DFT results

Within ωB97X-D3(BJ), the protolytic elimination of HCl from SiH2Cl2 + H2 to form SiH3Cl in the gas phase is found to have a change in entropy from reactants to products at 298 K and 1 bar of 20.2 J/(mol K) and a ΔZPE of reaction of 6.6 kJ/mol.
the gas-phase abstraction NiCl2 + SiCl3 → NiCl + SiCl4 was studied in ωB97X-D3(BJ), where its change in entropy from reactants to products at 298 K and 1 bar equals -30.3 J/(mol K) and its ΔZPE of reaction equals 2.2 kJ/mol.